Simulation summary

Within r²SCAN, AlInN5Sc3 (Cm, No. 8) is found to have a formation energy of -1.51 eV/atom.

Within LAK, rock-salt CdS (Fm-3m) (remark: doubtful: it includes the strain energy of another functional's geometry) is found to have a formation energy of -0.77 eV/atom. Measurements on CdS (P63mc) find a formation enthalpy of -161.92 kJ/mol (298 K).

Within PET-MAD-S 1.6 (machine-learned potential), Al4Mg (R-3m, No. 166) is found to have a formation energy of 0.03 eV/atom.

ScTiN2 (Pmmn) was studied in MACE-MPA-0 (machine-learned potential), where its formation energy equals -1.88 eV/atom.

silicon dioxide (P6222, No. 180) was studied in GGA-PBEsol, where its formation energy equals -2.86 eV/atom. As measured, SiO2 (phase not stated) has a formation enthalpy of -911 kJ/mol (298 K, crystalline).

Within GGA-PBEsol, AlAs3Ga2InSb (Cm, No. 8) (remark: doubtful: it includes the strain energy of another functional's geometry) is found to have a formation energy of -0.24 eV/atom.

Within PET-MAD-S 1.6+D3(BJ) (machine-learned potential), Ga8P5N3 (I-4m2) is found to have a formation energy of -0.37 eV/atom.

InTi (Imma, No. 74) was studied in SevenNet-0 (machine-learned potential), where its formation energy equals -0.10 eV/atom.